Within r2SCAN meta-GGA, Ca1 Ce1 Ge1 O5 (C2/c, #15) is found to have a ΔH<sub>f</sub> of -2.9 eV per atom.
the tetragonal Ta(110) surface (P-42<sub>1</sub>m, #113) (top layer 2 Ta, then 2 Ta and 4 Ta) was studied in r2SCAN meta-GGA, where its shift of the outer Ta atoms toward the vacuum, relative to the slab midplane equals -0.22 Å.
the Sr1 Zn11(101) surface (I4<sub>1</sub>/amd, #141) (top layer 2 Zn, then Zn and, on the other side, top layer Sr, then 2 Zn) was studied in r2SCAN meta-GGA, where its γ<sub>avg</sub> equals 1.13 J m⁻² and its average isotropic surface stress (positive = tensile) equals 1.1 N/m.
A random alloy of Ge0.625Pd0.375S (Fm-3m) was studied in r²SCAN+rVV10, where its enthalpy of mixing equals 54.7 meV atom⁻¹, its regular-solution coefficient of the mixing energy equals 0.467 eV per shared site, its net magnetic spin moment μ<sub>spin</sub> equals 0.00 μ_B/atom, its density equals 5.67 g/cm3 and its excess volume over the linear Vegard interpolation between end members equals -9.5 %.
the P1 Sn1 Sr1(001) surface (P4/nmm, #129) (top layer SrP, then Sn) was studied in r²SCAN+rVV10, where its mean of the two principal surface stresses (tension positive) equals 0.7 N/m.
The S–H complex (S<sub>O</sub>–H<sub>i</sub>) in monoclinic Ga<sub>2</sub>O<sub>3</sub> was studied in HSE06 hybrid DFT (remark: S_O–H_i(+5) may not be converged; the host may rearrange around S_O–H_i(+5); S_O(+4) may not be converged; the host may rearrange around S_O(+4)), where its binding energy E<sub>b</sub> (positive if bound) for Fermi level at the host's own trapped hole's level equals -1.00 eV.
Within HSE06 hybrid DFT, the As1 Be2 Ge2 P3(100) surface (C2, #5) (top layer half a layer of P, then BeGe, from the bulk band edges) is found to have an ionisation energy of 5.8 eV.
Within r2SCAN meta-GGA, a neutral vacancy on the Sc sublattice in Ru1 Sc3 Si3 (Pnma, #62) (site 4c at 0.1 0.25 0.42, Sc-rich) is found to have a defect formation energy (no ionic relaxation) of 3.82 eV and a net magnetic moment change Δμ of 0.0 μ_B.
The (001) surface of RbHgSbSe3 (P21/c) (ending in Sb over Se) was studied in r²SCAN+rVV10, where its height of occupied surface states above the valence-band maximum (VBM) equals 0.17 eV and its mean of the two principal surface stresses (tension positive) equals 0.0 N/m.
I on the Te site in Ba1 Ca1 Te4 (P4/nbm, #125) was studied in HSE06 hybrid DFT, where its (1+/0) defect level above the top of the valence band equals 0.06 eV, its (1+/0) defect level below the bottom of the conduction band equals 0.79 eV, its (0/1-) defect level above the top of the valence band equals 0.35 eV and its (0/1-) defect level below the bottom of the conduction band equals 0.51 eV.
Within r²SCAN+rVV10 with HSE06 band edges, Cl on the Se site in In1 Sb1 Se1 (Cm, #8) (site 2a at 0.89 0 0.22) is found to have a (1+/1-) defect level above the top of the valence band of 1.25 eV and a (1+/1-) defect level below the bottom of the conduction band of 0.26 eV.
Within r²SCAN+rVV10, the (11-1) surface of Cu2CdSnTe3S (Cm) (ending in Cu over Te, from the bulk band edges) is found to have an ionisation energy of 5.2 eV.
The La–Nb complex (La<sub>Zr</sub>–Nb<sub>Zr</sub>) in monoclinic ZrO<sub>2</sub> (P2<sub>1</sub>/c, #14) was studied in HSE06 hybrid DFT, where its (1+/0) defect level above the top of the valence band equals 0.64 eV, its (1+/0) defect level below the bottom of the conduction band equals 4.57 eV, its (0/1-) defect level above the top of the valence band equals 4.00 eV, its (0/1-) defect level below the bottom of the conduction band equals 1.21 eV, its (1-/2-) defect level above the top of the valence band equals 4.61 eV and its (1-/2-) defect level below the bottom of the conduction band equals 0.59 eV.
Within r²SCAN with HSE06 band edges, Pt vacancy in PtSiSb (Pbca) (in the growth that favours it most) is found to have a defect formation energy E^f for a mid-gap Fermi level of 2.82 eV.
A Te-on-Cd antisite defect in Cd7 Mg1 Te8 (F-43m, #216) (site 4b at 0.5 0.5 0.5, in the growth that favours it most) was studied in r²SCAN+rVV10 with HSE06 band edges, where its defect formation energy E^f for a mid-gap Fermi level equals 1.62 eV.
A B-on-N antisite defect in w-BN (P6<sub>3</sub>mc, #186) was studied in HSE06 hybrid DFT, where its (2+/1+) defect level above the top of the valence band equals 0.12 eV, its (2+/1+) defect level below the bottom of the conduction band equals 6.41 eV, its (1+/0) defect level above the top of the valence band equals 1.23 eV, its (1+/0) defect level below the bottom of the conduction band equals 5.30 eV, its (0/1-) defect level above the top of the valence band equals 2.29 eV and its (0/1-) defect level below the bottom of the conduction band equals 4.24 eV.
Within r2SCAN meta-GGA, a neutral vacancy on the Cu sublattice in spinel CuIr<sub>2</sub>S<sub>4</sub> (Cu-rich) is found to have a formation enthalpy of 1.5 eV.
the Gd1 K1 O8 W2(110) surface (C2/c, #15) (top layer 3 O, then W<sub>2</sub>O<sub>2</sub>) was studied in r2SCAN meta-GGA, where its mean of the two principal surface stresses (tension positive) equals 1.9 N/m.
the C<sub>4</sub>H<sub>16</sub>I<sub>4</sub>N<sub>2</sub>O<sub>2</sub>Pb(010) surface (P2<sub>1</sub>/c, #14) (top layer H, then HI) was studied in r²SCAN+rVV10, where its shift of the outer H atoms toward the vacuum, relative to the slab midplane equals -1.00 Å.
Rh1 Ta2 Te6 (C2/m, #12) was studied in r²SCAN+rVV10, where its single-layer total magnetization equals 0.74 μB per formula unit, its monolayer thickness excluding van der Waals radii equals 4.07 Å, its d<sub>interlayer</sub> (bulk) equals 6.47 Å and its distance of closest approach between atoms of different layers equals 3.56 Å.
Within RPA+ on HSE06's orbitals, the Sn–vacancy pair moving on the Al sublattice in zinc-blende AlAs (charge state -2) (remark: this method missed its lab check) is found to have a migration energy for three-dimensional diffusion of 1.96 eV.
the Cr1 O9 Sr3 Ti2(10-10) surface (P-3m1, #164) (top layer half a layer of O, then SrTiO) was studied in r2SCAN meta-GGA, where its site-projected magnetic moment of the outermost Cr atoms equals 1.38 μ_B.
Within r²SCAN+rVV10, Ba4 In2 S5 Te2 (P4/mbm, #127) is found to have a mean atomic volume of 30 Å³ per atom.
the Ag1 Ga1 Te2(101) surface (P-4m2, #115) (top layer AgGa, then Te) was studied in r²SCAN+rVV10, where its electron work function equals 4.5 eV.
The (011) surface of V2O5 (Pnma) (ending in O over V) was studied in r²SCAN+rVV10, where its E<sub>surf</sub> equals 0.4 J m⁻².
Within r2SCAN meta-GGA, the Po1 Ti1(0001) surface (P6<sub>3</sub>/mmc, #194) (top layer half a layer of Po, then Ti) is found to have an electron work function of 4.4 eV.
Within r2SCAN meta-GGA, the (0001) surface of U2N2Se (P-3m1) (ending in half a plane of Se over U) is found to have an E<sub>surf</sub> of 1.1 J m⁻².
A vacancy on the Mo sublattice in Mo3 Se8 W1 (P-6m2, #187) (site 2h at 1/3 2/3 0.25, in the growth that favours it most) was studied in r²SCAN+rVV10 with HSE06 band edges (remark: further charges may be stable), where its formation energy in the 0 charge state with the Fermi level at the valence band maximum equals 3.79 eV, its formation energy in the -1 charge state with the Fermi level at the valence band maximum equals 4.19 eV and its formation energy in the -2 charge state with the Fermi level at the valence band maximum equals 5.11 eV.
Within HSE06 hybrid DFT, the Bi4 Ge1 S7(0001) surface (P-3m1, #164) (top layer S, then Bi, S and Ge, from the bulk band edges) is found to have an ionisation energy of 6.4 eV.
Within r2SCAN meta-GGA, the Nd3 O7 Ta1(011) surface (C222<sub>1</sub>, #20) (top layer O, then O, O and 2 O) (remark: 4f levels left out) is found to have a calculated surface band gap of 3.85 eV.
Within r²SCAN+rVV10 with HSE06 band edges, a Te-on-S antisite defect in Cu2 In2 S1 Te3 (C2, #5) (in the growth that favours it most) is found to have a formation energy in the 0 charge state with the Fermi level at the valence band maximum of -0.02 eV.
Within r²SCAN+rVV10, the Cd1 Se4 Zn3(001) surface (P-4m2, #115) (top layer half a layer of Zn, then Se, Zn, Se and Cd, from the bulk band edges) is found to have an E<sub>vac</sub> − E<sub>CBM</sub> of 4.2 eV.